Computed values

alpha-Al2O3, calcium–germanium defect pair (Ca_Al–Ge_Al), charge +1, spin 1/2, about C1 symmetry, nucleus: Al with 6 O at 1.80 to 2.01 Å, 1.99 Å from the atom with the most spin
functional: DD-PBE0 on HSE06 geometries
remark: the sign means little, as η is near 1
quadrupole coupling eQVzz/h of ²⁷Al: -4.02 MHz

wurtzite AlN [P63mc], Ge on Al's site next to a vacancy of N, charge -3, spin 1/2, about Cs symmetry, nucleus: Al with 4 N at 1.81 to 1.94 Å, 3.27 Å from the atom with the most spin, mean of 2 alike
functional: PBEsol on HSE06 geometries
quadrupole coupling eQVzz/h of ²⁷Al: -9.59 MHz
net spin on the atom (in its Voronoi cell): 0.000 electrons